Simulation summary

Calculations on SrLaAsS (R3m) with r2SCAN+rVV10 shifted to the HSE06 gap yield a calculated onset above band gap of 0.33 eV, an onset of direct absorption at 10 per μm of 1.95 eV, a direct absorption at 589 nm of 14 per μm and an efficiency of an ideal solar cell 0.5 μm thick by direct absorption of 22.5 %.
With r2SCAN shifted to the HSE06 gap, we obtain for rhombohedral TlAtO3 (R3m) a calculated onset above band gap of 0.02 eV, an onset of direct absorption at 10 per μm of 3.12 eV, a direct absorption at 589 nm of 0.00 per μm and an efficiency of an ideal solar cell 0.5 μm thick by direct absorption of 12.6 %.